Simulation summary

In substituting for Al (next to 6 Al, 2 Cu, 4 Ni and 2 Pt) in PtNi2Cu3Al6 in I4mm (16.7% In) was studied in HSE06, where its DOS within ~0.4 eV of E_F equals 0.210 states/eV per atom.
A neutral Mo vacancy (next to 5 Mo and 3 V) in VMo6 in R-3m (28-atom cell) was studied in r²SCAN+D3(BJ), where its DOS within ~0.4 eV of E_F equals 0.634 states/eV per atom.